Calculated properties

## NiP/3C-SiC(100) stack
r²SCAN results
interfacial energy per unit area (γ_int): 1.57 J/m^2

## WIr3/6H-SiC(0001) stack
r²SCAN results
interfacial energy per unit area (γ_int): 0.84 J/m^2

## NbRh3/ZnS(001) stack
r²SCAN results
interfacial energy per unit area (γ_int): 0.86 J/m^2

## Lu/CdSe(10-10) stack
r²SCAN results
interfacial energy per unit area (γ_int): -2.72 J/m^2